{"compound": "monoclinic Ga₂O₃", "system": "interstitial N atom, charge +2, spin 1/2, about C1 symmetry, nucleus: Ga with 6 O at 1.89 to 2.21 Å, 2.78 Å from the atom with the most spin", "method": "r2SCAN on HSE06 geometries", "remark": "the isotropic part lacks core polarization; in a test radical the isotropic part was over 25% off the all-electron value", "isotropic hyperfine parameter a(⁶⁹Ga) [MHz]": 44.4, "⁶⁹Ga anisotropic hyperfine parameter b (A∥ = a + 2b) [MHz]": 2.19}
{"compound": "gaseous AsHBr", "system": "name: bromohydridoarsenic", "method": "ωB97X-D3(BJ)", "zero-point energy EZP [eV]": 0.206}
{"compound": "N on O's site with added F near the interface of amorphous SiO2 on amorphous InGaZnO4 (model 2)", "system": "6.4 Å into the amorphous InGaZnO4 from interface 1", "method": "HSE06", "remark": "one site in one model", "net spin magnetic moment in charge state 0 [μ_B]": 0.00}
{"compound": "vapor-phase conversion of Pt(CH₃)₂(CO) into PtH(CH₃)₂Cl(CO) via HCl oxidative addition", "method": "CCSD(T)//ωB97X-D3(BJ)", "remark": "the same calculation in ωB97M-V missed its lab check on activation energies; its basis overbinds saddles with such heavy atoms, so the barrier is probably too low", "ΔH‡(298 K) relative to separated reactants on the singlet surface [kJ/mol]": -8.4}